Simulation summary

Q: What does DFT (PBEsol) give for Va_C^{0} in Zr4ZnGeC2 in P-6m2 (supercell size: 32 atoms)?
A: The D(E) averaged from about 0.4 eV below to about 0.4 eV above E_F is 0.557 states/eV per atom.

Q: What does revPBE give for Va_Mo^{0} (site 2 of 2) in molybdenum mononitride in P63/mmc (supercell size: 32 atoms)?
A: The D(E) averaged from about 0.4 eV below to about 0.4 eV above E_F is 0.421 states/eV per atom.

Task: estimate the DFT (PBEsol) result for Cu_Fe in a sheet of iron thiogallate (substitution level 1/4).
Answer: D(E) averaged from about 0.4 eV below to about 0.4 eV above E_F 0.502 states/eV per atom, spin polarisation near the Fermi level -38.51 %, net spin magnetic moment per cell 10.34 μ_B and largest local spin magnetic moment μ_spin 2.933 μ_B

Q: What does DFT (PBE) give for Va_Hf^{0} in HfZr in P-6m2 (supercell size: 36 atoms)?
A: The D(E) averaged from about 0.4 eV below to about 0.4 eV above E_F is 1.052 states/eV per atom.

Task: estimate the rev-vdW-DF2 result for Va_Se^{0} (next to 3 Mo) in TiMoS2Se2 in P3m1 (supercell size: 24 atoms).
Answer: D(E) averaged from about 0.4 eV below to about 0.4 eV above E_F 0.441 states/eV per atom

Q: What does DFT (PBEsol) give for Cu_Mg in MgMnMo2N4 in P-3m1 (substitution level 1/4)?
A: The D(E) averaged from about 0.4 eV below to about 0.4 eV above E_F is 0.283 states/eV per atom, the spin polarisation near the Fermi level is -4.93 % and the largest local spin magnetic moment μ_spin is 1.809 μ_B.

Task: estimate the DFT (PBE) result for InLiO in P4/mmm.
Answer: D(E) averaged from about 0.4 eV below to about 0.4 eV above E_F 0.163 states/eV per atom

Task: estimate the DFT (r2SCAN) result for HfZr2N3 in P-6m2.
Answer: D(E) averaged from about 0.4 eV below to about 0.4 eV above E_F 0.238 states/eV per atom

Q: What does DFT (PBEsol) give for a neutral B interstitial in NbAl12 in Im-3 (26-atom cell)?
A: The D(E) averaged from about 0.4 eV below to about 0.4 eV above E_F is 0.385 states/eV per atom.

Task: estimate the DFT (PBE) result for Ba substituting for Rb (17-fold site) in Rb4Au7Sn2 in R-3m (1 in 8).
Answer: D(E) averaged from about 0.4 eV below to about 0.4 eV above E_F 0.300 states/eV per atom

Q: What does DFT (PBE) give for Cu substituting for Ni (site 3 of 3) in PdNi3Si4 in Pm (1 in 12)?
A: The D(E) averaged from about 0.4 eV below to about 0.4 eV above E_F is 0.288 states/eV per atom.

Q: What does revPBE give for antiperovskite Ti3InC in Pm-3m?
A: The D(E) averaged from about 0.4 eV below to about 0.4 eV above E_F is 0.709 states/eV per atom.